DFT results

crystal; space group; case; method; result
tetragonal TaSi4Ge5; I-4m2, tetragonal; -; SevenNet-0 (machine-learned potential); lowest optical phonon at the zone centre (negative if imaginary) 27.54 cm⁻¹
AgAlO2; R-3m; -; MACE-MPA-0 (machine-learned potential); lowest optical phonon at the zone centre (negative if imaginary) -37.58 cm⁻¹
cubic Li2CdGe; Fm-3m, cubic; -; r²SCAN; lowest optical phonon at the zone centre (negative if imaginary) 85.09 cm⁻¹
tetragonal Pb2HfNbO6; P4/mmm, tetragonal; -; MACE-MPA-0 (machine-learned potential); lowest optical phonon at the zone centre (negative if imaginary) -84.52 cm⁻¹
CdCrS2; R3m; -; PET-OMat-S (machine-learned potential); lowest optical phonon at the zone centre (negative if imaginary) 40.26 cm⁻¹
tetragonal BaSrRu2O6; P4/mmm, tetragonal; -; SevenNet-0 (machine-learned potential); lowest optical phonon at the zone centre (negative if imaginary) 61.35 cm⁻¹
MgZnO2; R-3m; +2% biaxial strain in the (0001) plane, other dimensions held; PBE; "lowest optical phonon at the zone centre (negative if imaginary) 133.1 cm⁻¹; mean electronic relative permittivity 4.185; long-wavelength refractive index (mean over directions) 2.046; birefringence (extraordinary less ordinary index) -0.027"
trigonal AuCuSnBi; P3m1, trigonal; -; PET-OMat-S (machine-learned potential); lowest optical phonon at the zone centre (negative if imaginary) 61.36 cm⁻¹